Ni4AgCuSn2 in R-3m, -1.5% biaxial strain in the (10-10) plane
functional: MACE-MPA-0 (machine-learned potential)
energy relative to the unstrained cell: 2.314 meV/atom
mean in-plane stress, positive in tension: -1.642 GPa

FeNi in R-3m, ε_biax = +1% in the (0001) plane
functional: SevenNet-0 (machine-learned potential)
energy relative to the unstrained cell: 2.340 meV/atom
mean in-plane stress, positive in tension: 3.221 GPa

ordered Ge0.125Si0.875 in Pm, +2.4% uniaxial deformation along [001]
functional: Tersoff (force field)
energy relative to the unstrained cell: 5.088 meV/atom
uniaxial stress, positive in tension: 3.362 GPa

ordered CoGe0.5Si0.5 in P2_1, +1.8% shear, axes [010] and [100]
functional: MACE-MPA-0 (machine-learned potential)
energy relative to the unstrained cell: 1.327 meV/atom
shear stress: 2.048 GPa

AlGaIn4Sb6 in Cm, +2% uniaxial deformation along [100]
functional: PET-OMat-S+D3(BJ) (machine-learned potential)
energy relative to the unstrained cell: 1.484 meV/atom
uniaxial stress, positive in tension: 0.743 GPa

AlGaO3 in Cm, ε_biax = -2% in the (100) plane
functional: SevenNet-l3i5 (machine-learned potential)
energy relative to the unstrained cell: 6.943 meV/atom
mean in-plane stress, positive in tension: -5.488 GPa

Sc7AlN8 in C2/m, +2.4% uniaxial strain along [100], other dimensions held
functional: SevenNet-0 (machine-learned potential)
energy relative to the unstrained cell: 5.536 meV/atom
uniaxial stress, positive in tension: 6.389 GPa

NbPb2ScO6 in Pmm2, +1.6% uniaxial deformation along [010]
functional: r2SCAN
energy relative to the unstrained cell: 1.774 meV/atom
uniaxial stress, positive in tension: 2.701 GPa